formula	symmetry	case	functional	average band velocity magnitude at E_F [10⁵ m/s]	energy difference ΔE with respect to the unstrained lattice [meV/atom]	half-trace of the in-plane stress tensor (compression negative) [GPa]
CuZr	Pm-3m	-1% biaxial strain in the (111) plane	DFT (PBEsol)	3.012	2.364	-1.978